DFT results

Ta2Zn3O8 in C2/c, zinc-site copper (CuZn) (site 2 of 2), site fraction 1/6 by WC (remark: doubtful: it includes the strain energy of another functional's geometry) => substitutional energy 2.79 eV
AlHf4C2Sb in P-6m2, antimony-site tin (SnSb), site fraction 1/4 by r2SCAN => substitutional energy -0.05 eV
AlIr7 in Fm-3m, aluminum-site mercury (HgAl), site fraction 1/4 by PBEsol+SOC => substitutional energy 3.31 eV
L10 AuCu in P4/mmm, Li substituting for Au, 1 in 16 by PET-OMAD-S (machine-learned potential) => substitutional energy -0.45 eV